Formula & System & Theory & Remark & ¹³⁹La Fermi contact hyperfine coupling [MHz] & b(¹³⁹La) (A∥ = a_iso + 2b) [MHz] \\
\hline
A-type La2O3 & C_O, charge 0, spin 1, on the O site with 6 La at a mean 2.73 Å, about C2h symmetry, nucleus: La with 7 O at 2.36 to 2.74 Å, 5.14 Å from the atom with the most spin, mean of 4 alike & DD-PBE0 on HSE06 geometries & the isotropic part lacks core polarization & 2.81 & 0.34 \\